First-principles data

DFT-r2SCAN run on Ta3NbN4O4 (Cm), -1% biaxial strain in the (100) plane finished: largest Nb–ligand distance in the first coordination shell = 2.250 Å, relative change in the (100) interplanar spacing = 1.099 %
DFT-r2SCAN run on Nb2V2CN3 (Imm2), +1.5% uniaxial strain along [001] finished: largest Nb–ligand distance in the first coordination shell = 2.227 Å, average Poisson strain = -0.334 %
DFT-r2SCAN run on NbSiC2 (Pm), +2.4% biaxial strain in the (001) plane finished: largest Nb–ligand distance in the first coordination shell = 2.407 Å, relative change in the (001) interplanar spacing = -1.942 %
DFT-PBEsol run on Ta5NbN6 (Cm), +2% uniaxial strain along [100] finished: largest Nb–ligand distance in the first coordination shell = 2.181 Å, average Poisson strain = -0.497 %
DFT-PBE run on NbWO4 (P2_1/c), at 2 GPa finished: largest Nb–ligand distance in the first coordination shell = 2.112 Å, volumetric strain = -0.754 %
DFT-PBE run on NbWMo2 (Pm), -1.5% biaxial strain in the (001) plane finished: largest Nb–ligand distance in the first coordination shell = 2.819 Å, relative change in the (001) interplanar spacing = 1.614 %
DFT-PBE run on ordered NbAs0.5P0.5 (Cm), -1.6% uniaxial strain along [100] finished: largest Nb–ligand distance in the first coordination shell = 2.644 Å, average Poisson strain = 0.423 %
DFT-r2SCAN run on Nb3WO8 (P2/m), +1% biaxial strain in the (001) plane finished: largest Nb–ligand distance in the first coordination shell = 2.093 Å, relative change in the (001) interplanar spacing = -1.230 %
DFT-PBEsol run on Ti2TaNbB8 (Pmmm), -1.5% biaxial strain in the (100) plane finished: largest Nb–ligand distance in the first coordination shell = 2.414 Å, relative change in the (100) interplanar spacing = 0.595 %
DFT-r2SCAN run on NbWGeSi3 (Cm), at 8 GPa finished: largest Nb–ligand distance in the first coordination shell = 2.686 Å, volumetric strain = -3.713 %
DFT (LDA) run on ordered Ta1.5Nb0.5O5 (Pm), +0.8% biaxial strain in the (001) plane finished: largest Nb–ligand distance in the first coordination shell = 2.176 Å, relative change in the (001) interplanar spacing = -0.694 %
DFT-PBE run on AlNbO4 (Cmmm), -1% biaxial strain in the (001) plane finished: largest Nb–ligand distance in the first coordination shell = 1.996 Å, relative change in the (001) interplanar spacing = 0.536 %
DFT-PBEsol run on ordered Ta0.125Nb0.875N (Fmm2) finished: largest Nb–ligand distance in the first coordination shell = 2.221 Å
DFT-PBEsol run on α-diniobium carbide (Pnma), +1.6% uniaxial strain along [010] finished: largest Nb–ligand distance in the first coordination shell = 2.207 Å, average Poisson strain = -0.410 %
DFT-PBE run on HfTa3NbC5 (Imm2), -1.5% biaxial strain in the (001) plane finished: largest Nb–ligand distance in the first coordination shell = 2.244 Å, relative change in the (001) interplanar spacing = 0.883 %
DFT-PBE run on CdZnNbVO7 (P1) finished: largest Nb–ligand distance in the first coordination shell = 1.946 Å
DFT-PBE run on Hf3NbO8 (Pmm2) finished: largest Nb–ligand distance in the first coordination shell = 2.042 Å
DFT-PBE run on VNbS4 (Cmmm), +2% biaxial strain in the (001) plane finished: largest Nb–ligand distance in the first coordination shell = 2.560 Å, relative change in the (001) interplanar spacing = -1.219 %
DFT-r2SCAN run on Ti2NbVN4 (C2/m), -0.8% biaxial strain in the (100) plane finished: largest Nb–ligand distance in the first coordination shell = 2.164 Å, relative change in the (100) interplanar spacing = 0.673 %
DFT-PBEsol run on Nb2TaGeO8 (Pmm2), at 4 GPa finished: largest Nb–ligand distance in the first coordination shell = 2.311 Å, volumetric strain = -2.842 %
DFT-r2SCAN run on TaNbSe5 (Cmcm), at 2 GPa finished: largest Nb–ligand distance in the first coordination shell = 2.461 Å, volumetric strain = -4.415 %
DFT-PBEsol run on HfZrNb2O8 (Pmm2), -1% biaxial strain in the (001) plane finished: largest Nb–ligand distance in the first coordination shell = 2.392 Å, relative change in the (001) interplanar spacing = 0.666 %
DFT-PBEsol run on NbTi3Si4 (Pmmm), +1% biaxial strain in the (001) plane finished: largest Nb–ligand distance in the first coordination shell = 2.879 Å, relative change in the (001) interplanar spacing = -1.010 %
DFT-PBE run on Li2BiNbO6 (Amm2), -3% uniaxial strain along [010] finished: largest Nb–ligand distance in the first coordination shell = 2.003 Å, average Poisson strain = 1.012 %
DFT-r2SCAN run on NbRh (Pmma) finished: largest Nb–ligand distance in the first coordination shell = 3.004 Å
DFT-PBEsol run on ScNbGa2Sb2 (Amm2), +1.6% biaxial strain in the (001) plane finished: largest Nb–ligand distance in the first coordination shell = 2.937 Å, relative change in the (001) interplanar spacing = -1.244 %
DFT-PBE run on NbTi3O8 (C2/m), +0.75% biaxial strain in the (001) plane finished: largest Nb–ligand distance in the first coordination shell = 2.022 Å, relative change in the (001) interplanar spacing = -0.910 %
DFT-PBEsol run on NbTiV2Si4 (Pmmm), -2% biaxial strain in the (010) plane finished: largest Nb–ligand distance in the first coordination shell = 2.905 Å, relative change in the (010) interplanar spacing = 2.253 %
DFT-PBEsol run on TaNb3As2P2 (Cm), +2.25% biaxial strain in the (010) plane finished: largest Nb–ligand distance in the first coordination shell = 2.617 Å, relative change in the (010) interplanar spacing = -1.938 %
DFT-PBE run on VNbO4 (Cmmm), +1% biaxial strain in the (100) plane finished: largest Nb–ligand distance in the first coordination shell = 2.022 Å, relative change in the (100) interplanar spacing = -0.346 %
DFT-PBE run on K6TaNbSe16 (C2), +1% biaxial strain in the (001) plane finished: largest Nb–ligand distance in the first coordination shell = 2.682 Å, relative change in the (001) interplanar spacing = -1.092 %
DFT-r2SCAN run on Pb3HfNb2O9 (Cmmm), +0.5% biaxial strain in the (001) plane finished: largest Nb–ligand distance in the first coordination shell = 2.058 Å, relative change in the (001) interplanar spacing = -0.323 %